Computed values

compound; symmetry; case; theory; remark; isotropic ²⁹Si hyperfine coupling a [MHz]; axial ²⁹Si hyperfine coupling b (A∥ = a + 2b) [MHz]
4H-CSi; -; vanadium-for-silicon substitution next to a sulfur-for-carbon substitution, 4H polytype, charge +2, spin 1/2, on the quasi-cubic site of C and the quasi-cubic site of Si, about Cs symmetry, nucleus: Si with 4 C at 1.86 to 1.90 Å, 3.23 Å from the atom with the most spin, mean of 2 alike; PBEsol on HSE06 geometries; the isotropic part lacks core polarization; -7.05; -0.72
diamond cubic Si; Fd-3m; S on Si's site next to interstitial Ni, charge +1, spin 1/2, about C1 symmetry, nucleus: Si with 4 Si at 2.35 to 2.36 Å, 4.64 Å from the atom with the most spin; r2SCAN on HSE06 geometries; the isotropic part lacks core polarization; -33.6; -2.65
low quartz (O2Si); -; (Zr_{Si}–S_{O}) defect complex, charge -1, spin 1/2, about C1 symmetry, nucleus: Si with 3 O at 1.63 Å and 1 S at 2.02 Å, 3.37 Å from the atom with the most spin; HSE; the isotropic part lacks core polarization; 0.94; -2.43
zinc-blende SiGe; F-43m; Zn on Si's site, an ordered alloy, charge -1, spin 1/2, about Cs symmetry, nucleus: Si with 4 Ge at 2.40 Å, 6.02 Å from the atom with the most spin, mean of 2 alike; r2SCAN on HSE06 geometries; "probably depends on the cell's size; the isotropic part lacks core polarization"; -5.33; -1.73
ZrSiO4; I41/amd; Al on Si's site next to Y on Zr's site, charge -1, spin 1/2, about Cs symmetry, nucleus: Si with 4 O at 1.61 to 1.63 Å, 4.02 Å from the atom with the most spin; PBEsol on HSE06 geometries; the isotropic part lacks core polarization; 0.42; -0.15
HfO4Zr; Pc, no. 7; (O_{i}–Si_{Hf}) defect complex, polar orthorhombic phase, Hf and Zr in alternate (001) planes, charge +1, spin 1/2, about C1 symmetry, nucleus: Si with 6 O at 1.73 to 1.88 Å, part of the defect, 1.83 Å from the atom with the most spin; DD-PBE0 on HSE06 geometries; "this charge is never the stable one; the isotropic part lacks core polarization"; 15.2; -0.64
Si2N2O; Cmc21; Ni on Si's site, charge -2, spin 1, about C1 symmetry, nucleus: Si with 1 O at 1.57 Å and 3 N at 1.74 to 1.75 Å, 3.06 Å from the atom with the most spin; DD-PBE0 on HSE06 geometries; the isotropic part lacks core polarization; -7.71; -0.81
HfO4Si; I4_1/amd, no. 141; vanadium-for-hafnium substitution, charge 0, spin 1/2, about D2d symmetry, nucleus: Si with 4 O at 1.63 Å, 3.55 Å from the atom with the most spin, mean of 4 alike; DD-PBE0 on HSE06 geometries; the isotropic part lacks core polarization; 1.41; 0.20